DFT results

Q: What does r2SCAN give for KScTe4 [#125]?
A: The B0 is 31 GPa.

Q: What does MACE-MPA-0 (machine-learned potential) give for Lu2TiNbO7 [#8]?
A: The B0 is 98 GPa.

Task: estimate the Stillinger-Weber (force field) result for Hg4Zn2Se5Te [#156].
Answer: B0 56 GPa

Task: estimate the PBEsol result for Pb2Cd3SnS6 [P3m1].
Answer: B0 71 GPa

Q: What does MACE-MPA-0 (machine-learned potential) give for HfPt7 [#139]?
A: The B0 is 236 GPa.

Task: estimate the PET-OMat-S (machine-learned potential) result for MgAg2TiSe4 [I-4].
Answer: B0 47 GPa

Q: What does SevenNet-l3i5 (machine-learned potential) give for Li2ZnGeS4 [#121]?
A: The B0 is 44 GPa.

Q: What does PET-OMat-S+D3(BJ) (machine-learned potential) give for Li2PdBr6 [#148]?
A: The B0 is 20 GPa.

Task: estimate the PET-MAD-S 1.6 (machine-learned potential) result for BaRh2Sb2 [#139].
Answer: B0 54 GPa

Task: estimate the PET-MAD-S 1.6 (machine-learned potential) result for Zr3TiC2Sn2 [#156].
Answer: B0 112 GPa

Q: What does MACE-MPA-0 (machine-learned potential) give for Ca2Ni3CuSnSi [#156] (lattice fixed to that of Ca2Ni3CuSiGe)?
A: The B0 is 68 GPa.

Q: What does MACE-MPA-0 (machine-learned potential) give for VNi6Ge6 [#191] (lattice fixed to that of HfNi6Ge6)?
A: The B0 is 118 GPa.

Task: estimate the HSE06 result for Ba5As2OTe [P4/mmm].
Answer: B0 36 GPa

Q: What does PBEsol give for Ti3Pt12Cu [#123] (lattice fixed to that of Mn3Pt12Cu)?
A: The B0 is 284 GPa.

Task: estimate the r2SCAN result for barium germanate (BaGeO3) [#166] (lattice fixed to that of BaSiO3).
Answer: B0 201 GPa

Q: What does SevenNet-0 (machine-learned potential) give for Co3Cu2In [#12]?
A: The B0 is 148 GPa.

Task: estimate the Stillinger-Weber (force field) result for Cd3Hg2SeTe4 [#160].
Answer: B0 44 GPa

Task: estimate the PBEsol result for Be3Cd3SeTe5 [#156].
Answer: B0 49 GPa

Q: What does EAM (force field) give for Ag3Co3Al [#160]?
A: The B0 is 137 GPa.

Task: estimate the r2SCAN result for RhTi4Al5 [#123].
Answer: B0 131 GPa

Q: What does PET-OMat-S (machine-learned potential) give for PdPbS [#29]?
A: The B0 is 79 GPa.

Task: estimate the HSE06 result for LiIrSn2O6 [R3].
Answer: B0 154 GPa

Task: estimate the r2SCAN result for HfVSb [#139].
Answer: B0 132 GPa

Q: What does GFN1-xTB (tight binding) give for ordered Si0.5Ge0.3Sn0.2 [#8]?
A: The B0 is 78 GPa.

Q: What does r2SCAN give for Pb3F4Br2 [#164]?
A: The B0 is 23 GPa.

Q: What does MACE-MPA-0 (machine-learned potential) give for Sc3CoGa [P63/mmc]?
A: The B0 is 74 GPa.

Task: estimate the EAM (force field) result for Co4AgNiAl2 [#65].
Answer: B0 112 GPa

Task: estimate the PBEsol result for Hg2Be4Se3Te3 [#156].
Answer: B0 57 GPa

Task: estimate the PBEsol result for Ni5AgIn9 [P31m].
Answer: B0 105 GPa

Q: What does r2SCAN give for CoIn [#221]?
A: The B0 is 126 GPa.

Task: estimate the PET-OMat-S (machine-learned potential) result for Fe4Cd3Ge [#123] (lattice fixed to that of Fe4Al3Ge).
Answer: B0 296 GPa

Q: What does PET-OMat-S (machine-learned potential) give for In4GaN5 [I-4]?
A: The B0 is 127 GPa.